## AlN, pair made of a S dopant on a N site and a Zr dopant on an Al site, charge +1, spin 1/2, about Cs symmetry, nucleus: N with 3 Al at 1.85 to 1.87 Å and 1 Zr at 2.13 Å, 2.13 Å from the atom with the most spin
hybrid DFT (HSE06) results
isotropic hyperfine parameter A_iso of ¹⁴N: -0.86 MHz
¹⁴N anisotropic hyperfine constant b (A∥ = a + 2b): 2.26 MHz
¹⁴N quadrupole coupling constant e²qQ/h: -0.66 MHz
nuclear quadrupole coupling asymmetry η: 0.47
integrated spin magnetization in the atom's Voronoi volume: 0.054 electrons
net p-electron spin within the atom's projector augmented-wave sphere: 0.016 electrons